Computed values

With r2SCAN on HSE06 geometries, we obtain for a Re_Zn center in zincite (zinc oxide) (charge +2, spin 3/2, about Cs symmetry, nucleus: Zn with 4 O at 1.92 to 2.09 Å, 3.06 Å from the atom with the most spin, mean of 2 alike) (remark: the isotropic part lacks core polarization) an isotropic ⁶⁷Zn hyperfine coupling a of 9.58 MHz and an axial ⁶⁷Zn hyperfine coupling b (A∥ = a + 2b) of 0.19 MHz.
Calculations on Sb on Sn's site next to Zn on Sn's site in rutile SnO2 (space group P42/mnm) (charge +1, spin 1, about C1 symmetry, nucleus: Zn with 5 O at 1.95 to 2.22 Å, part of the defect, 2.29 Å from the atom with the most spin) with DD-PBE0 on HSE06 geometries (remark: the isotropic part lacks core polarization) yield an isotropic ⁶⁷Zn hyperfine coupling a of -6.06 MHz and an axial ⁶⁷Zn hyperfine coupling b (A∥ = a + 2b) of 0.33 MHz.
Calculations on the (Cl_O + Zn_Ga) complex in beta-gallium oxide (space group C2/m) (charge +1, spin 1/2, on the Ga site with 4 O at a mean 1.84 Å and the O site with 3 Ga at a mean 1.91 Å, about C1 symmetry, nucleus: Zn with 3 O at 1.84 to 1.93 Å and 1 Cl at 2.31 Å, part of the defect, 1.93 Å from the atom with the most spin) with PBEsol on HSE06 geometries (remark: the isotropic part lacks core polarization) yield an isotropic ⁶⁷Zn hyperfine coupling a of -11.8 MHz and an axial ⁶⁷Zn hyperfine coupling b (A∥ = a + 2b) of -1.33 MHz.
With DFT-HSE06, we obtain for the (Zn_Al + Zn_Al) complex in wurtzite aluminum nitride (charge +1, spin 3/2, about Cs symmetry, nucleus: Zn with 4 N at 1.93 to 2.17 Å, part of the defect, 2.17 Å from the atom with the most spin, mean of 2 alike) (remark: the isotropic part lacks core polarization) an isotropic ⁶⁷Zn hyperfine coupling a of -36.7 MHz and an axial ⁶⁷Zn hyperfine coupling b (A∥ = a + 2b) of -1.99 MHz.
Calculations on Zn on Si's site next to interstitial Li in diamond cubic Si (space group Fd-3m) (charge 0, spin 1/2, about C1 symmetry, nucleus: Zn with 4 Si at 2.31 to 2.50 Å and 1 Li at 2.38 Å, part of the defect, 2.5 Å from the atom with the most spin) with PBEsol on HSE06 geometries (remark: probably depends on the cell's size; the isotropic part lacks core polarization) yield an isotropic ⁶⁷Zn hyperfine coupling a of -2.11 MHz and an axial ⁶⁷Zn hyperfine coupling b (A∥ = a + 2b) of 4.71 MHz.